At the r²SCAN level, Zn(Ga)⁰ in ZnGaNO in #26 (32-atom host supercell) shows a cell spin magnetic moment of 0.926 μ_B and a largest local magnetic moment (spin contribution) of 0.147 μ_B.

According to r²SCAN, Se(N) in CuBC₄N₄ in #215 (1/16 substitution) has a cell spin magnetic moment of 1 μ_B and a largest local magnetic moment (spin contribution) of 0.397 μ_B.